Calculated properties

Formula; Symmetry; System; Functional; Remark; Result
RuPt2Al3; P4/mmm; -; vdW-DF3-opt1; -; density of states within about 0.4 eV of the Fermi level 0.249 states/eV per atom
SbP3; P1; -; DFT-LDA; -; density of states within about 0.4 eV of the Fermi level 0.243 states/eV per atom
Ti4MoWAl6; C2/m; -; WC; -; density of states within about 0.4 eV of the Fermi level 0.619 states/eV per atom
CoPdNi2N; P4/mmm; -; WC; not the ground state; "density of states within about 0.4 eV of the Fermi level 1.397 states/eV per atom; largest spin moment on one atom 1.341 μB"
Ca4La4IrRu; I4/mmm; -; r2SCAN+SOC; -; density of states within about 0.4 eV of the Fermi level 0.886 states/eV per atom
Gd3ZrO; P-4m2; -4.5% [001] uniaxial strain, lateral dimensions fixed; DFT (PBEsol); -; "density of states within about 0.4 eV of the Fermi level 0.992 states/eV per atom; highest zone-centre vibration of the computed cell 487.1 cm⁻¹; largest spin moment on one atom 6.946 μB; energy relative to the unstrained cell 19.04 meV/atom; uniaxial stress, positive in tension -6.724 GPa"
Ta2Ru3; Fmmm; -; r2SCAN+D3(BJ)-ATM; -; density of states within about 0.4 eV of the Fermi level 0.605 states/eV per atom
NaLi2S9; Imm2; -; MS1; -; density of states within about 0.4 eV of the Fermi level 0.182 states/eV per atom
Cr3Si-type Mo3Al; -; -; TM; -; density of states within about 0.4 eV of the Fermi level 0.436 states/eV per atom
AgMnO2; P2/c; -; DFT (r2SCAN); -; "density of states within about 0.4 eV of the Fermi level 0.125 states/eV per atom; spin polarisation near the Fermi level 28.02 %; largest spin moment on one atom 3.317 μB"
Zr4Se3S5; Cm; on the lattice of Nb4Se3S5; rVV10; -; density of states within about 0.4 eV of the Fermi level 0.197 states/eV per atom
Ti4Zr4BiSb3; Amm2; -; DFT-LDA; -; density of states within about 0.4 eV of the Fermi level 0.995 states/eV per atom
Ni3AgAu2In6; R-3; -; BEEF-vdW; -; "density of states within about 0.4 eV of the Fermi level 0.496 states/eV per atom; energy of mixing from NiAuIn2 and NiAgIn2 in the P-3m1 structure 1.209 meV/atom"
1T-VSe2; -; -; r2SCAN+rVV10; -; "density of states within about 0.4 eV of the Fermi level 0.585 states/eV per atom; spin polarisation near the Fermi level 78.73 %; highest zone-centre vibration of the computed cell 314.0 cm⁻¹; largest spin moment on one atom 1.299 μB"
Al8N5P3; P3m1; -; BEEF-vdW; -; density of states within about 0.4 eV of the Fermi level 0.041 states/eV per atom
ZrTi5O6; P-62m; -; AM05; -; "density of states within about 0.4 eV of the Fermi level 0.295 states/eV per atom; energy of mixing from TiO and ZrO in the P-62m structure 24.72 meV/atom"